sodium aluminum hydride (Cmcm, orthorhombic) by GAM (remark: doubtful) -> hole conductivity effective mass (directional harmonic mean) 1.687 m0
Rb2AuLiSe2 (C2/m, monoclinic) by PBEsol -> CBM effective mass 0.39 m0
Y4In3GaSe2 (Pm, monoclinic), +2.4% strain applied along the [010] axis by PBEsol -> average DOS within approximately ±0.2 eV of the Fermi level 0.241 states/eV per atom, strain-induced change in total energy 4.168 meV/atom, uniaxial stress σ (positive in tension) 2.327 GPa
Cs2NaLuF6 (Fm-3m, cubic) by HSE06 -> Γ-point frequency of the computational cell's topmost phonon branch 470.7 1/cm
Ti2Ru3PtAl2 (I-4m2, tetragonal) by PBEsol -> elastic tensor component C33 390.1 GPa, elastic tensor component C44 123.8 GPa, Poisson's ratio from the Hill-averaged bulk and shear moduli 0.270, longitudinal sound velocity v_l (polycrystalline) 6.368 km/s, S-wave velocity of the polycrystalline material 3.573 km/s, Debye temperature from elastic constants 493.4 K
Mg4S2SeTe (Amm2, orthorhombic) by SevenNet-0+D3(BJ) (machine-learned potential) -> enthalpy of formation -1.23 eV per atom
Ag2CuGaF6 (C2/m, monoclinic) by LDA (remark: doubtful: it includes the strain energy of another functional's geometry) -> enthalpy of formation -1.74 eV per atom
Nb3Ti2Mo (Amm2, orthorhombic), cell parameters taken from Nb3W2Mo by r2SCAN+D3(BJ) -> average DOS within approximately ±0.2 eV of the Fermi level 1.493 states/eV per atom
Sr2CuAg (P4/mmm, tetragonal) by MS2 -> volume per atom 27.9 Å3/atom
RhPdCuAl (F-43m, cubic), (111) plane strained biaxially by +2% by PET-OMAD-S (machine-learned potential) (remark: without LO-TO splitting) -> maximum zone-center phonon frequency (no LO-TO splitting) 301 1/cm
Na5PS (P4/mmm, tetragonal) by HSE06 -> calculated minimum direct energy gap 1.503 eV
LaCu2BiO2S2 (P4mm), on the lattice of LaCu2BiO2Se2 by r²SCAN -> lowest zone-centre optic mode frequency (negative when imaginary) -46.94 1/cm